First-principles data

monoclinic hafnia (P2$_1$/c, #14), In$_{\mathrm{Hf}}$-Ti$_{\mathrm{Hf}}$ complex, ground-state structure at each charge state q by HSE (remark: the pair may not be bound; the supercell may bias an open shell's anisotropy; not checked against measurements) => change in defect formation energy at -1.5% volumetric strain under hydrostatic deformation, charge state -3, Fermi level at the VBM 184 meV, change in defect formation energy at +1.5% volumetric strain under hydrostatic deformation, charge state -3, Fermi level at the VBM -142 meV, formation energy at -2% (001) biaxial strain relative to the unstrained crystal, charge state -3, Fermi level at the valence band maximum 438 meV, formation energy at +2% (001) biaxial strain relative to the unstrained crystal, charge state -3, Fermi level at the valence band maximum -382 meV, strain-induced shift in formation energy for charge state q = -3 with E$_F$ at the valence band maximum, uniaxial stress along [100], ε = -1% 164 meV, strain-induced shift in formation energy for charge state q = -3 with E$_F$ at the valence band maximum, uniaxial stress along [100], ε = +1% -164 meV
beta-gallium(III) oxide, Li$_{\mathrm{Ga}}$-Sn$_{\mathrm{Ga}}$ complex, ground-state structure at each charge state q by HSE (remark: not checked against measurements) => change in defect formation energy at -1.5% volumetric strain under hydrostatic deformation, charge state -1, Fermi level at the VBM 141 meV, change in defect formation energy at +1.5% volumetric strain under hydrostatic deformation, charge state -1, Fermi level at the VBM -148 meV, formation energy at -2% (001) biaxial strain relative to the unstrained crystal, charge state -1, Fermi level at the valence band maximum 211 meV, formation energy at +2% (001) biaxial strain relative to the unstrained crystal, charge state -1, Fermi level at the valence band maximum -384 meV, strain-induced shift in formation energy for charge state q = -1 with E$_F$ at the valence band maximum, uniaxial stress along [100], ε = -1% 29 meV, strain-induced shift in formation energy for charge state q = -1 with E$_F$ at the valence band maximum, uniaxial stress along [100], ε = +1% -34 meV
m-zirconium dioxide, C$_{\mathrm{O}}$-Y$_{\mathrm{Zr}}$ complex, ground-state structure at each charge state q by HSE (remark: not checked against measurements) => change in defect formation energy at -1.5% volumetric strain under hydrostatic deformation, charge state +3, Fermi level at the VBM 260 meV, change in defect formation energy at +1.5% volumetric strain under hydrostatic deformation, charge state +3, Fermi level at the VBM -274 meV, formation energy at -2% (001) biaxial strain relative to the unstrained crystal, charge state +3, Fermi level at the valence band maximum -36 meV, formation energy at +2% (001) biaxial strain relative to the unstrained crystal, charge state +3, Fermi level at the valence band maximum -263 meV, strain-induced shift in formation energy for charge state q = +3 with E$_F$ at the valence band maximum, uniaxial stress along [100], ε = -1% 70 meV, strain-induced shift in formation energy for charge state q = +3 with E$_F$ at the valence band maximum, uniaxial stress along [100], ε = +1% -73 meV
4H-silicon carbide, C$_{\mathrm{Si}}$-C$_{\mathrm{i}}$ complex, ground-state structure at each charge state q by HSE (remark: the spin is unsure; not checked against measurements) => change in defect formation energy at -1.5% volumetric strain under hydrostatic deformation, charge state 0 24 meV, change in defect formation energy at +1.5% volumetric strain under hydrostatic deformation, charge state 0 -24 meV, ΔE$_{form}$ (-2% biaxial strain, (001) plane, q = 0) -14 meV, ΔE$_{form}$ (+2% biaxial strain, (001) plane, q = 0) -31 meV, ΔE$_{form}$ (-1% strain, uniaxial stress ∥ [100], q = 0, most stable orientation) -146 meV, ΔE$_{form}$ (+1% strain, uniaxial stress ∥ [100], q = 0, most stable orientation) -79 meV
cubic yttria, Bi$_{\mathrm{Y}}$ center, ground-state structure at each charge state q by HSE (remark: not checked against measurements) => change in defect formation energy at -1.5% volumetric strain under hydrostatic deformation, charge state -2, Fermi level at the VBM 234 meV, change in defect formation energy at +1.5% volumetric strain under hydrostatic deformation, charge state -2, Fermi level at the VBM -232 meV, change in defect formation energy at -2% biaxial strain in the (001) plane, most favorable orientation, charge state -2, Fermi level at the VBM 237 meV, change in defect formation energy at +2% biaxial strain in the (001) plane, most favorable orientation, charge state -2, Fermi level at the VBM -457 meV, E$_{form}$(ε = -1%) − E$_{form}$(ε = 0), uniaxial σ ∥ [110], q = -2, E$_F$ = E$_V$, lowest-energy orientation 31 meV, E$_{form}$(ε = +1%) − E$_{form}$(ε = 0), uniaxial σ ∥ [110], q = -2, E$_F$ = E$_V$, lowest-energy orientation -97 meV
α-quartz SiO2 (P3221), Al on Si's site next to S on O's site, in its lowest form at each charge by HSE (remark: not checked against measurements) => change in defect formation energy at -1.5% volumetric strain under hydrostatic deformation, charge state -1, Fermi level at the VBM 94 meV, change in defect formation energy at +1.5% volumetric strain under hydrostatic deformation, charge state -1, Fermi level at the VBM -92 meV, formation energy at -2% (001) biaxial strain relative to the unstrained crystal, charge state -1, Fermi level at the valence band maximum 254 meV, formation energy at +2% (001) biaxial strain relative to the unstrained crystal, charge state -1, Fermi level at the valence band maximum -252 meV, E$_{form}$(ε = -1%) − E$_{form}$(ε = 0), uniaxial σ ∥ [100], q = -1, E$_F$ = E$_V$, lowest-energy orientation 34 meV, E$_{form}$(ε = +1%) − E$_{form}$(ε = 0), uniaxial σ ∥ [100], q = -1, E$_F$ = E$_V$, lowest-energy orientation -98 meV